1. PtRhMo₂ [Cmmm], +6.75% shear strain between [100] and [010]: SCAN+rVV10 near-Fermi-level density of states (DOS, window half-width ≈ 0.2 eV) 0.607 states/eV per atom, mean Fermi velocity ⟨vF⟩ 5.284 10⁵ m/s, E_strain 43.12 meV atom⁻¹, shearing stress 14.12 GPa